First-principles data

rVV10 gives GeBi4Te7 in P-3m1, No. 164 (remark: without LO-TO splitting) a highest zone-center phonon frequency of 139 cm⁻¹. MACE-MPA-0 (machine-learned potential) predicts that ordered Sn0.75Si0.25O2 in Immm, No. 71 (remark: without LO-TO splitting) has a highest zone-center phonon frequency of 772 cm⁻¹. vdW-DF-C09 predicts that titanium dioxide-II in Pbcn, No. 60 (+1% [001] uniaxial strain, lateral dimensions fixed) (remark: without LO-TO splitting) has a highest zone-center phonon frequency of 807 cm⁻¹. Measurements on unstrained TiO2 (rutile, P42/mnm) find a highest zone-centre phonon of 826 cm⁻¹ (B2g, highest Raman-active mode). PET-OMAD-S (machine-learned potential) predicts that LiMg2Pt in Fm-3m, No. 225 (remark: without LO-TO splitting) has a highest zone-center phonon frequency of 357 cm⁻¹. MACE-MPA-0 (machine-learned potential) gives Ti2MoN3 in P-3m1, No. 164 (remark: without LO-TO splitting) a highest zone-center phonon frequency of 494 cm⁻¹. PBE gives Mn6IrPt in P-6m2 (remark: without LO-TO splitting) a highest zone-center phonon frequency of 310 cm⁻¹. PBE gives chalcopyrite magnesium germanium phosphide (same cell size and shape as MgSiP2) (remark: without LO-TO splitting) a highest zone-center phonon frequency of 402 cm⁻¹. SevenNet-0 (machine-learned potential) predicts that ScGe2TaO6 in Pmm2, No. 25 (remark: without LO-TO splitting) has a highest zone-center phonon frequency of 823 cm⁻¹.